Simulation summary

LAK on r2SCAN geometries predicts that an O atom (bonded to 3 In and 1 Zn at 2.09 to 2.35 Å) in amorphous InGaZnO₄ quenched at 270 K/ps (quenched structure 5, no defects) (remark: such values missed their lab check; a learned potential made the glass) has a ¹⁷O NMR quadrupolar coupling parameter C_Q of -3.25 MHz. dielectric-dependent r2SCAN hybrid on r2SCAN geometries gives Ga substituting for Si at the Lomer dislocation in Si (Fd3̄m, No. 227) (Burgers vector 1/2⟨110⟩, line along ⟨110⟩, glide plane (001), core structure: 5/7 ring, one defect per 15.4 Å of line) (remark: the same calculation in r2SCAN missed its lab check; the crystal between the cell's cores is strongly sheared) a segregation energy to the dislocation for charge state -1, sign chosen so that positive means attraction of 0.79 eV. LC-ωPBE-D3(BJ)/SMD//B3LYP-D4 with no outer waters and a literature proton hydration energy gives the aqueous equilibrium [Fe(C2H7O7P2)(H2O)4]²⁺ + H2O ⇌ [Fe(C2H7O7P2)(OH)(H2O)4]⁺ + H⁺ (ligand, in any protonation state: 1-hydroxyethane-1,1-diphosphonate) (remark: the same calculation in ωB97M-V/SMD missed its lab check; the method's mean absolute error on like measurements is 4.1 log units) a pKa (25 °C) of -2.0. ωB97M-V//PBE0-D3(BJ) gives gaseous MoHCl3(NCMe)2 (NCMe: acetonitrile) a ground-state spin multiplicity (2S+1) of 3. PBE0-D3(BJ)//ωB97X-D3(BJ) predicts that the gas-phase dissociative electron attachment e⁻ + AlMe2(OMe) → AlMe(OMe) + CH3⁻ (remark: not checked against measurements) has an Eth (thermochemical, 0 K) of 3.44 eV. r2SCAN+rVV10 on rescaled rev-vdW-DF2 geometries gives one S atom in Al(111) (substitutional site, top surface layer) (S displaced from the lattice site after relaxation) (remark: the same calculation in rev-vdW-DF2 missed its lab check on pure metals; metastable, as the impurity lies lower away from the site) a S_Al defect formation energy with chemical potentials from gas-phase H₂S minus H₂ for S and the elemental solid for Al of -0.81 eV and an E_seg (vs. equivalent site 4.7 Å deep, negative when this site is preferred) of -1.53 eV. a collision-limit estimate on ωB97M(2)//PBE0-D3(BJ) predicts that the gas-phase reaction SiCl3(Me-amd) → SiCl2(Me-amd) + Cl (Me-amd: N,N'-dimethylacetamidinato) (remark: not checked against measurements) has an upper limit of log10 k∞ (k∞ in s⁻¹) at 200 °C of -32.3, an upper limit of log10 k∞ (k∞ in s⁻¹) at 300 °C of -23.6 and an upper limit of log10 k∞ (k∞ in s⁻¹) at 400 °C of -17.4. r2SCAN meta-GGA gives a free-standing 5.01 nm thick (100) film of Cu (Fm-3m) (28 atomic layers) (remark: this method missed its lab check on elements' work functions) a Φ of 4.53 eV.